First-principles data

r2SCAN predicts that the (010) surface plane of NiSb2 (space group Pnnm) (t_film = 6.4 Å) has an average DOS within approximately ±0.2 eV of the Fermi level of 0.840 states/eV per atom.
PBE predicts that the (110) surface plane of beta-Sn (space group I41/amd) (t_film = 6.3 Å) has an average DOS within approximately ±0.2 eV of the Fermi level of 1.032 states/eV per atom.
LDA gives the (110) surface plane of FeCoPtNi (space group P4mm) (t_film = 3.7 Å) (remark: doubtful) an average DOS within approximately ±0.2 eV of the Fermi level of 1.164 states/eV per atom and a maximum local spin moment of 2.833 μB.
LDA predicts that a 2D sheet of FeSe (space group P4/nmm) (3 layers thick) (remark: doubtful) has an average DOS within approximately ±0.2 eV of the Fermi level of 0.736 states/eV per atom.
PBE predicts that the (11-20) surface plane of ordered AlP0.5As0.5 (space group R-3m) (t_film = 16.4 Å) has an average DOS within approximately ±0.2 eV of the Fermi level of 0.364 states/eV per atom.
PBE+D3(BJ) predicts that a 2D sheet of NbSe2 (space group P63/mmc) (3 layers thick) has an average DOS within approximately ±0.2 eV of the Fermi level of 0.628 states/eV per atom.
PBE+D3(BJ) gives a 2D sheet of ZrTe2 (space group P-3m1) (3 layers thick) an average DOS within approximately ±0.2 eV of the Fermi level of 0.326 states/eV per atom.
PBEsol predicts that the (100) surface plane of Ag2InN2I (space group I-4m2) (t_film = 6.4 Å) has an average DOS within approximately ±0.2 eV of the Fermi level of 0.468 states/eV per atom.
PBE predicts that the (110) surface plane of TiAuAg2 (space group P4/mmm) (t_film = 9.5 Å) has an average DOS within approximately ±0.2 eV of the Fermi level of 0.686 states/eV per atom, a spin polarization near the Fermi level of 14.31 % and a maximum local spin moment of 1.234 μB.
rev-vdW-DF2 gives the (100) surface plane of Ca3Au (space group Pnma) (t_film = 11.7 Å) an average DOS within approximately ±0.2 eV of the Fermi level of 0.820 states/eV per atom.
PBE gives the (10-10) surface plane of hcp Y (space group P63/mmc) (t_film = 15.6 Å) an average DOS within approximately ±0.2 eV of the Fermi level of 1.906 states/eV per atom.
PBE gives the (101) surface plane of CuBi2 (space group I4/mcm) (t_film = 11.0 Å) (remark: doubtful) an average DOS within approximately ±0.2 eV of the Fermi level of 0.457 states/eV per atom.
r2SCAN predicts that Ta2ZrN3 (space group P-62m) has an average DOS within approximately ±0.2 eV of the Fermi level of 0.232 states/eV per atom.
PBE+D3(BJ) predicts that SnPtSe4 (space group C2/m) has an average DOS within approximately ±0.2 eV of the Fermi level of 0.130 states/eV per atom.
PBEsol+D3(BJ) predicts that the (100) surface plane of ordered Ga0.25Al0.75 (space group P21/m) (t_film = 13.3 Å) has an average DOS within approximately ±0.2 eV of the Fermi level of 0.418 states/eV per atom.
PBE predicts that the (010) surface plane of Cs2Rb (space group Fmmm) (t_film = 11.3 Å) (remark: doubtful) has an average DOS within approximately ±0.2 eV of the Fermi level of 1.024 states/eV per atom.
PBE predicts that the (001) surface of rock-salt ZrN (space group Fm-3m) (13.8 Å film) has an average DOS within approximately ±0.2 eV of the Fermi level of 0.310 states/eV per atom.
PBE predicts that the (11-20) surface of CdGePAs (space group R3m) (6.2 Å film) has an average DOS within approximately ±0.2 eV of the Fermi level of 0.298 states/eV per atom.
PBEsol gives EuB6 (space group Pm-3m) (remark: doubtful) an average DOS within approximately ±0.2 eV of the Fermi level of 0.361 states/eV per atom and a spin polarization near the Fermi level of 85.86 %.
r²SCAN+D3(BJ) gives 2H-TaS2 (space group P63/mmc) an average DOS within approximately ±0.2 eV of the Fermi level of 0.759 states/eV per atom.
r2SCAN predicts that the (100) surface plane of Hf4N3 (space group I4/mmm) (t_film = 11.2 Å) has an average DOS within approximately ±0.2 eV of the Fermi level of 0.420 states/eV per atom.
PBE predicts that TiNbO4 (space group Cmmm) has an average DOS within approximately ±0.2 eV of the Fermi level of 0.557 states/eV per atom.
LDA gives a 2D sheet of VS2 (space group P-3m1) (5 layers thick) an average DOS within approximately ±0.2 eV of the Fermi level of 0.681 states/eV per atom.
PBEsol gives the (010) surface plane of ZrNiSi2 (space group Pmn21) (t_film = 11.3 Å) an average DOS within approximately ±0.2 eV of the Fermi level of 0.508 states/eV per atom.